Simulation summary

InBiGaAlSb4 (I-4) | DFT (LDA) (remark: doubtful: the cell and its end members may not have kept one structure) | ΔE_mix vs. I-42m In2GaAlSb4 and I-42m Bi2GaAlSb4: 25.06 meV/atom